clean ZrN(100) surface after uptake of 7.2 O atoms/nm², simulation cell with a 0.84 nm² cross-section parallel to the surface / r2SCAN+rVV10 (remark: a rebuilt layer, which a real surface needn't reach; the slab may be too thin) / work function 4.00 eV / change in work function from the unmodified surface 1.72 eV